First-principles data

crystal, case, theory, remark, result
free-standing (100) slab of tetragonal (P42/nmc) ZrO2 with 8 cation layers, "reference cell for hkl: 3.6 × 3.6 × 5.2 Å, adsorbate loading per face: 3 HCl per 37 Å²", r2SCAN+rVV10, not checked against measurements, "effective co-ordination number of cation layer 1, counting inwards from each face and averaging the two 6.4; effective co-ordination number of cation layer 2, counting inwards from each face and averaging the two 7.0; effective co-ordination number of cation layer 3, counting inwards from each face and averaging the two 6.75; effective co-ordination number of cation layer 4, counting inwards from each face and averaging the two 6.7"
Pbcn HfO2 (111) slab in vacuum (5 cation layers), "hkl for a 4.9 × 5.7 × 5.2 Å cell, ε_biax = +1.5%, bare", r2SCAN+rVV10, not checked against measurements, "effective co-ordination number of cation layer 1, counting inwards from each face and averaging the two 4.8; effective co-ordination number of cation layer 2, counting inwards from each face and averaging the two 5.8; effective co-ordination number of cation layer 3, counting inwards from each face and averaging the two 5.9"
free-standing (011) slab of monoclinic (P21/c) Hf0.5Zr0.5O2 with 7 cation layers, "Hf/Zr/Hf/Zr plane sequence, bare faces", r2SCAN+rVV10, not checked against measurements, "effective coordination number (ECN) in cation layer 1, counting from the face with higher E_vac 4.6; effective coordination number (ECN) in cation layer 2, counting from the face with higher E_vac 6.2; effective coordination number (ECN) in cation layer 3, counting from the face with higher E_vac 6.8; effective coordination number (ECN) in cation layer 4, counting from the face with higher E_vac 6.7; effective coordination number (ECN) in cation layer 5, counting from the face with higher E_vac 6.8; effective coordination number (ECN) in cation layer 6, counting from the face with higher E_vac 6.5"